compound & case & functional & remark & energy change on moving the solute from a substitutional site in bulk Cu to the segregation site [eV] \\
\hline
tantalum at the Σ5 (001) twist grain boundary in face-centered cubic copper & solute at the Cu site with the most free volume, 1 atom per 0.64 nm² & r2SCAN & this method missed its lab check & -0.49 \\
gold at the coincidence-lattice interface of copper (111) with the nitrogen-terminated (0001) face of WC-type TaN & substituting for Cu 0.8 Å from the interface plane, one solute atom per 0.66 nm², matched at 4:3 surface cells, rotated by 30°, TaN strained by -0.6% and -0.6% & r2SCAN & not checked against measurements; an idealized interface, with no sites tried inside the TaN & 0.89 \\